Simulation summary

* Al2SiO5 in the amorphous state, reaction Al-O + H2 → Al-H + H-O of one molecule with one Al-O bond, at one 1.7 Å bond picked for a low transition state and for a low product, with the attacked Al bonded to 4 O, and the leaving O to 2 Al at an angle of 126° to the bond, with the molecule beside it, before it reacts: r2SCAN+rVV10 (remark: a learned potential made the glass) q_Bader(attacked Al) 2.48 e, Bader effective charge of the departing O atom -1.61 e, Bader charge of the molecule-derived attacking H -0.01 e, Bader charge on the transferred H atom 0.00 e